Calculated properties

## LaZrSbO6 (P312)
GGA-PBEsol results
elastic constant C33: 145.9 GPa
elastic constant C44: 56.61 GPa
Poisson's ratio (Hill average): 0.325
longitudinal speed of sound in a polycrystal: 5.970 km/s
transverse speed of sound in a polycrystal: 3.040 km/s
elastic Debye temperature: 417.2 K